Simulation summary

- Ba₂Sr₃Zn₇ [P-62m, no. 189]: r²SCAN maximum ρλ over the transport axes 59.8 ×10⁻¹⁶ Ω m², degree of spin polarization of the current -9 %
- HfZrTiNi₂Pd₂As₄ [Pm, no. 6]: r²SCAN maximum ρλ over the transport axes 130 ×10⁻¹⁶ Ω m²
- Y₃Ni₄B₄N₃ [I4/mmm, no. 139]: r²SCAN maximum ρλ over the transport axes 15.7 ×10⁻¹⁶ Ω m²
- Ag₇Au₂ [P-31m, no. 162]: r²SCAN maximum ρλ over the transport axes 11.8 ×10⁻¹⁶ Ω m²
- LaGa₆ [P4/nbm, no. 125]: r²SCAN maximum ρλ over the transport axes 50.0 ×10⁻¹⁶ Ω m²
- ZrAu₂Al₂ [P4/nmm, no. 129]: r²SCAN maximum ρλ over the transport axes 20.5 ×10⁻¹⁶ Ω m²
- CaRhIr₂Ga₄ [R-3m, no. 166]: r²SCAN maximum ρλ over the transport axes 46.2 ×10⁻¹⁶ Ω m²
- CaCoGa₆ [P4/mmm, no. 123]: r²SCAN maximum ρλ over the transport axes 19.1 ×10⁻¹⁶ Ω m²
- YRu3Si7 [R-3c]: r²SCAN maximum ρλ over the transport axes 31.9 ×10⁻¹⁶ Ω m²
- La₃OS₂ [P-3m1, no. 164]: r²SCAN maximum ρλ over the transport axes 21.9 ×10⁻¹⁶ Ω m²
- CaC2-type lutetium dicarbide: r²SCAN maximum ρλ over the transport axes 11.7 ×10⁻¹⁶ Ω m²
- Pd₅Pt₄Al₄ [I4/m, no. 87]: r²SCAN maximum ρλ over the transport axes 15.7 ×10⁻¹⁶ Ω m²
- Y₂Ru₃Sn₅ [Ibam, no. 72]: r²SCAN maximum ρλ over the transport axes 126 ×10⁻¹⁶ Ω m²
- V₆Zn [R-3, no. 148]: r²SCAN maximum ρλ over the transport axes 20.2 ×10⁻¹⁶ Ω m²
- Hf₂Si (dihafnium silicide) [P-62m, no. 189]: r²SCAN maximum ρλ over the transport axes 59.8 ×10⁻¹⁶ Ω m²
- La₂ZrCu [Cmmm, no. 65]: r²SCAN maximum ρλ over the transport axes 27.5 ×10⁻¹⁶ Ω m²
- Lu₃Cu₄Si₄ [Immm, no. 71]: r²SCAN maximum ρλ over the transport axes 46.7 ×10⁻¹⁶ Ω m²
- ScZrZn [Cmcm, no. 63]: r²SCAN maximum ρλ over the transport axes 34.3 ×10⁻¹⁶ Ω m²
- Nb4RuIr3 [Pmmm]: r²SCAN maximum ρλ over the transport axes 7.32 ×10⁻¹⁶ Ω m²
- CaNiIr₂Ga₄ [R-3m, no. 166]: r²SCAN maximum ρλ over the transport axes 34.5 ×10⁻¹⁶ Ω m²
- MnPdTe₂ [R3m, no. 160]: r²SCAN+rVV10 maximum ρλ over the transport axes 49.9 ×10⁻¹⁶ Ω m², degree of spin polarization of the current 41 %
- La₂PdSn₂ [C2/m, no. 12]: r²SCAN maximum ρλ over the transport axes 55.2 ×10⁻¹⁶ Ω m²
- Zr6RuGe2 [P-62m]: r²SCAN maximum ρλ over the transport axes 18.5 ×10⁻¹⁶ Ω m²
- Ca₅Bi [Cmmm, no. 65]: r²SCAN maximum ρλ over the transport axes 41.6 ×10⁻¹⁶ Ω m²